Within HSE06, Co1 Cr1 Pt2 [P4/mmm] (remark: doubtful) is found to have a G$_{VRH}$ of 68.41 GPa, a Young's modulus (Voigt–Reuss–Hill average) of 178.2 GPa, a C$_{11}$ of 226.2 GPa, a C$_{12}$ of 120.9 GPa, a C$_{13}$ of 108.4 GPa and a C$_{33}$ of 225.2 GPa.